{"compound": "amorphous HfO2 with adsorbed O-Co(C5H5)* (OH density 6.7 per nm²) from the reaction of cobaltocene (CoCp2) with O-H* that releases cyclopentadiene", "system": "reaction Co(C5H5)* + H2 → CoH(C5H5)* + H* (with that H on an atom that held the fragment), 1.19 nm² cell, gas at 10 Pa", "method": "transition-state theory on optB88-vdW//r²SCAN+rVV10", "remark": "not checked against measurements; one patch of a glass that a learned potential made; the precursor's own reaction is doubtful; the reference surface relaxed to a lower form; with estimated vibrations", "lg(k/s⁻¹) for the reaction starting from the adsorbed state, 250 °C": 2.6}
{"compound": "OH-terminated amorphous SiO2 (4.1 OH nm⁻²)", "system": "reaction O-[C3H9Si]* + LaCp3 → O-La(C5H5)2* + [C3H9Si]C5H5 (LaCp3 = tris(cyclopentadienyl)lanthanum) at a full inhibitor layer of (dimethylamino)trimethylsilane (bound by SiMe3(NMe2) + H* → SiC3H9* + C2H7N; 2.8 per nm²), less one molecule per cell,, 1.45 nm² cell, gas at 10 Pa", "method": "transition-state theory on rev-vdW-DF2//r²SCAN+rVV10", "remark": "not checked against measurements; one patch of a glass that a learned potential made; the slab has a lower form; with estimated vibrations", "lg(k/s⁻¹) for the reaction starting from the adsorbed state, 250 °C": -17.7}